When the Be–S complex (Be_C–S_C) in cubic diamond (carbon) (charge -1, spin 1/2, about Cs symmetry, nucleus: C with 4 C at 1.51 to 1.56 Å, 2.96 Å from the atom with the most spin, mean of 2 alike) is calculated with PBEsol on HSE06 geometries, the ¹³C isotropic hyperfine parameter a_iso is 33.0 MHz, the dipolar ¹³C hyperfine coupling constant T (A∥ = a_iso + 2T) is 0.66 MHz and the Voronoi spin population of the atom is 0.008 electrons.

We ran PBEsol on HSE06 geometries on F on C's site next to Ti on Si's site in 4H-SiC [P63mc] (4H polytype, charge 0, spin 1/2, on the hexagonal site of Si and the quasi-cubic site of C, about Cs symmetry, nucleus: C with 4 Si at 1.85 to 1.89 Å, 3.53 Å from the atom with the most spin, mean of 2 alike) and found that its ¹³C isotropic hyperfine parameter a_iso is 10.5 MHz, its dipolar ¹³C hyperfine coupling constant T (A∥ = a_iso + 2T) is 2.01 MHz and its Voronoi spin population of the atom is 0.019 electrons.